Computed values

When NaCu2O2 (space group Pnma, orthorhombic) is calculated with r2SCAN meta-GGA (remark: with a gain too small to trust), the twist of the spin spiral is 382 ° per nm, the period of the spin spiral is 9 Å and the angle from collinear of the spiral's nearest spins that turn is 72 °.
We ran r2SCAN meta-GGA on Sr2Mn2AsP2H (space group Cmcm) and found that its twist of the spin spiral is 201 ° per nm, its period of the spin spiral is 18 Å and its angle from collinear of the spiral's nearest spins that turn is 47 °.
When NiMn2WO6 (space group R3) is calculated with r2SCAN+U (remark: with a gain too small to trust), the twist of the spin spiral is 146 ° per nm, the period of the spin spiral is 25 Å and the angle from collinear of the spiral's nearest spins that turn is 20 °.